DFT results

With PET-OMat-S (machine-learned potential), we obtain for CaAlIn in Imma (1 + 1 superlattice) a Debye temperature from elastic constants of 291.7 K.

With PET-OMat-S (machine-learned potential), we obtain for ordered Sn<sub>0.25</sub>Ge<sub>0.75</sub>Se<sub>0.5</sub>S<sub>0.5</sub> in Pm (superlattice, 1/1 stacking) a Debye temperature from elastic constants of 231.4 K.

With PET-MAD-S 1.6 (machine-learned potential), we obtain for ordered HfW<sub>0.5</sub>Mo<sub>0.5</sub>Si<sub>2</sub> in Pmm2 a Debye temperature from elastic constants of 369.7 K.

Calculations on NiPd in P-6m2 (superlattice, 1/1 stacking) with MEAM (force field) yield a Debye temperature from elastic constants of 358.0 K.

Calculations on YTaSiGe in Pmc21 (1 + 1 superlattice) with MACE-MPA-0 (machine-learned potential) yield a Debye temperature from elastic constants of 369.8 K.

Calculations on TaNbCS in Imm2 with PET-OMAD-S (machine-learned potential) yield a Debye temperature from elastic constants of 526.1 K.

With SevenNet-l3i5 (machine-learned potential), we obtain for ScInGa<sub>2</sub>O<sub>6</sub> in R3 (superlattice, 1/1 stacking) a Debye temperature from elastic constants of 500.4 K.

Calculations on Cs2WBr3Cl3 in R3m, rhombohedral (m/n superlattice, m = 1, n = 1) with MACE-MPA-0 (machine-learned potential) yield a Debye temperature from elastic constants of 96.81 K.

With MACE-MPA-0 (machine-learned potential), we obtain for MgGeAsP in I212121 (1 + 1 superlattice) a Debye temperature from elastic constants of 288.5 K.

With SevenNet-l3i5 (machine-learned potential), we obtain for CuNi<sub>2</sub>Ge<sub>2</sub> in Pmma a Debye temperature from elastic constants of 328.7 K.

With PET-OMat-S+D3(BJ) (machine-learned potential), we obtain for ordered GaAs<sub>0.5</sub>P<sub>0.5</sub> in P-4m2 (superlattice, 3/3 stacking) a Debye temperature from elastic constants of 361.2 K.

Calculations on CdHg<sub>2</sub>Zn<sub>3</sub>Se<sub>3</sub>S<sub>3</sub> in Cm (superlattice, 1/1 stacking) with MACE-MPA-0 (machine-learned potential) yield a Debye temperature from elastic constants of 203.3 K.